Ga2Si2O7 in P21/c by r²SCAN (on a learned potential's structures, which DFT didn't relax again where its forces were small, with any size correction from that potential's own relaxations) (remark: here with no correction for the supercell's size) → 3D migration barrier of interstitial H 0.979 eV
Ac4N7 in P-1 by r2SCAN meta-GGA → E_f -1.02 eV atom⁻¹
LiSr3Pd in P-1, (10-1)-oriented surface by r2SCAN meta-GGA → workfunction 2.63 eV
Ga4SnSb2Te in I-42m by r²SCAN+rVV10 → elongation of the equilibrium crystal shape 1.03, flatness of the equilibrium crystal shape 1, area fraction of the dominant facet family in the Wulff shape 34 %, weighted surface energy of the Wulff shape 0.687 J/m², E_f of a 5 nm nanoparticle -0.030 eV atom⁻¹, equilibrium morphology sphericity 0.96
CdGa4Sb4S in R3m, point defect Cd_i by the study of a defect (r²SCAN+rVV10, against HSE06's band edges) → defect formation energy for a midgap Fermi level, minimized over the allowed atomic chemical potentials 2.05 eV, interstitial E_f at EF = Eg/2 (elemental chemical potential) 2.05 eV
InSe in I4/mmm by HSE06 hybrid DFT → calculated band gap Eg 0.09 eV [experiment: InSe (phase not stated): band gap 1.3 eV (300 K)]
β-SiC, (110)-oriented surface, atoms: as cut by r²SCAN+rVV10 → depth of the valence band maximum below the vacuum level in semilocal DFT 6.10 eV, depth of the conduction band minimum below the vacuum level in semilocal DFT 4.42 eV [experiment: SiC (3C, F-43m): electron affinity 3.8 eV; SiC (cubic, F-43m): ionisation energy 7 eV (photoemission threshold)]
K4SiSe4 in P42/nmc by r²SCAN+rVV10 → calculated density 2.95 g/cm³, energy relative to the most stable decomposition products 20 meV/atom, cohesive energy 3.40 eV atom⁻¹
Na2CdF4 in Pbam by r²SCAN+rVV10 → calculated band gap Eg 4.66 eV
YZr4N6 in Cmcm by HSE06 hybrid DFT → calculated band gap Eg 0.00 eV
Bi2MgHfO6 in R3 by r2SCAN meta-GGA → magnetic moment per atom 0.00 μB per atom
Gd2Tl in P63/mmc by r2SCAN meta-GGA → K0 54 GPa
MgZnSe2 in Pmn21 by an optimally tuned hybrid with spin-orbit coupling → calculated band gap Eg 3.78 eV
Lu17Al6MoO36 in P1 by Slack's formula on r²SCAN's elastic constants → lattice thermal conductivity estimated with the Slack equation at 300 K 2.5 W/m·K
Ge2Te3 in P-1 by r2SCAN meta-GGA → calculated density 4.70 g/cm³, energy relative to the most stable decomposition products 14 meV/atom, cohesive energy 2.96 eV atom⁻¹
Mn3CuAl4 in Pmmm, (112)-oriented surface by RPBE → DFT-RPBE adsorption energy E_ads of N -0.49 eV